First-principles data

ZrHf₂Se₄S₂, 2D sheet | SevenNet-l3i5 (machine-learned potential) (remark: doubtful: the cell and its end members may not have kept one structure) | E_mix (reference: Hf₂ZrSe₆ and Hf₂ZrS₆ sheets of the same type): 1.403 meV/atom